formula	symmetry	case	functional	remark	result
C₃₂H₂₂F₁₀N₂O₆	P1̄	F-site vacancy (V(F)), site 2i at 0.4 0.01 0.69	r²SCAN+rVV10 with HSE06 band edges	-	unpaired-spin count for q = +1 0.00; unpaired-spin count for q = 0 1; unpaired-spin count for q = -1 0.00
SrCa₃Te₄	Cmmm	Ca-site vacancy (V(Ca)), site 4f at 0.25 0.25 0.5, in the growth that favours it most	r²SCAN+rVV10 with HSE06 band edges	-	defect formation energy ΔHD,q (q = +2, EF = EV) 1.69 eV; defect formation energy ΔHD,q (q = -1, EF = EV) 2.50 eV; defect formation energy ΔHD,q (q = -2, EF = EV) 2.98 eV
strontium stannate	Imma	Sn antisite on the Sr site (Sn(Sr))	HSE	further charges may be stable; The perfect crystal gains by a distortion that a defect or a carrier set off in another calculation, so it is probably unstable at 0 K, and these numbers are for the undistorted form	transition level ε(+2/0) measured from the VBM 2.37 eV; transition level ε(+2/0) measured down from the CBM 1.10 eV
Zn₃BeS₄(102) surface	I4̄2m	S-terminated, with Zn₃BeS₂ beneath	r²SCAN	-	surface formation energy 0.57 J m⁻²
Al₄B₆O₁₅	R3	Al antisite on the B site (Al(B)), site 9b at 0.2 0.14 0.66	r²SCAN with HSE06 band edges	further charges may be stable	E_ZPL (hole capture, initial charge -2) 5.86 eV; dFC (hole capture, initial charge state -2) 1.77 eV; avg. phonon energy (h⁺ capture at q = -2) 102 meV; lower bound on the HR factor for hole capture at charge -2 17.4; classical barrier height Eb for nonradiative h⁺ capture at q = -2 2.38 eV; peak photon energy emitted if hole capture by the -2 charge state is radiative 4.10 eV
Ba₃V₄O₁₃(100) surface	C2/c	Ba-terminated, with 2 O beneath, from the bulk band edges	r²SCAN	-	ionization potential 5.88 eV
Sc₃AsTe₃(101̄0) surface	P6₃/m	Te-terminated, with Sc beneath	r²SCAN+rVV10	-	surface formation energy 0.73 J m⁻²
Sr₂Ca₂As₂O(116) surface	I4/mmm	terminated by half a plane of Ca, with As beneath, from the bulk band edges	r²SCAN+rVV10	-	ionization potential 3.30 eV
RbEr₂Cu₃S₅(130) surface	Cmcm	Cu-terminated, with Rb beneath, from the bulk band edges	HSE	4f levels left out	EA 2.37 eV
half-Heusler ScNiSb(110) surface	-	ScNiSb-terminated, with ScNiSb beneath, from the bulk band edges	r²SCAN	-	ionization potential 3.97 eV
AlN	-	O migration by the vacancy mechanism, wurtzite, on N's site, paired with a vacancy of N, charge +2	CCSD(T) embedded in RPA+	The guest and the vacancy have formal charges of one sign, so they may repel, and be kept together only by the definition; this method missed its lab check	(0 0 1) in-plane migration barrier 4.62 eV
dolomite-type MgSn(BO₃)₂	-	Be substitutional on B (Be(B))	HSE	-	transition level ε(0/-1) measured from the VBM 1.28 eV; transition level ε(0/-1) measured down from the CBM 4.56 eV
beta-gallium(III) oxide	C2/m	Ga-site vacancy (V(Ga))	PBE0	v_Ga can rearrange into a lower defect	metastable transition level ε(0/-1) measured from the VBM 1.76 eV
In₄AsP₃	P4̄3m	Se substitutional on P (Se(P)), in the growth that favours it most	r²SCAN+rVV10 with HSE06 band edges	further charges may be stable	defect formation energy ΔHD,q (q = +1, EF = EV) -0.75 eV; defect formation energy ΔHD,q (q = 0, EF = EV) 0.39 eV
stannite-type CFTSe(001) surface	-	terminated by half a plane of Cu, with 2 Se beneath	r²SCAN	-	atom-projected moment m of the Fe atoms closest to the surface 3.33 μ_B
LaAuO	P4/nmm	Cl substitutional on O (Cl(O))	r²SCAN with HSE06 band edges	The perfect crystal gains by a distortion that a defect or a carrier set off in another calculation, so it is probably unstable at 0 K, and these numbers are for the undistorted form	transition level ε(+1/0) measured from the VBM 0.37 eV; transition level ε(+1/0) measured down from the CBM 0.01 eV
Pd₂MnIn(111) surface	Fm3̄m	terminated by half a plane of Mn, with Pd beneath	r²SCAN	-	atom-projected moment m of the Mn atoms closest to the surface 4.30 μ_B
Ga4TiO8	C2/m	Si on Ga's site, site 4i at 0.46 0 0.29	r²SCAN with HSE06 band edges	further charges may be stable	transition level ε(+1/0) measured from the VBM 3.48 eV; transition level ε(+1/0) measured down from the CBM 0.78 eV
LaV₂O₆(IO₃)	Pbcm	La self-interstitial (Laᵢ)	HSE	-	transition level ε(+3/+2) measured from the VBM 2.45 eV; transition level ε(+3/+2) measured down from the CBM 1.50 eV
Ge₄Se₃S	Pmn2₁	-	r²SCAN	-	closest Ge–S contact distance 2.42 Å; closest Ge–Se contact distance 2.57 Å
Ti2Pd2AlSb	I-42d	Te on Sb's site, in the growth that favours it most	r²SCAN with HSE06 band edges	further charges may be stable	defect formation energy ΔHD,q (q = +1, EF = EV) 0.21 eV; defect formation energy ΔHD,q (q = 0, EF = EV) 1.06 eV
monoclinic ZrO2	P21/c	Sr on Zr's site next to interstitial H	HSE	the host may rearrange around Sr_Zr–H_i(+2); a lower state of Sr_Zr–H_i(+2) may be missing; the host may rearrange around Sr_Zr–H_i(+1)	transition level ε(+2/+1) measured from the VBM 0.45 eV; transition level ε(+2/+1) measured down from the CBM 4.76 eV
α-aluminium fluoride	-	interstitial W atom (Wᵢ)	DD-RSH-CAM	further charges may be stable	transition level ε(-2/-3) measured from the VBM 13.24 eV; transition level ε(-2/-3) measured down from the CBM 2.39 eV
Sc₅Bi₃S(0001) surface	P6₃/mcm	Sc₃Bi₃-terminated, with Sc₂S beneath and, on the other side, Sc₂S-terminated, with Sc₃Bi₃ beneath	r²SCAN	-	mean surface excess energy per unit area 0.89 J m⁻²; mean direction-averaged surface stress (tensile positive) 0.7 N/m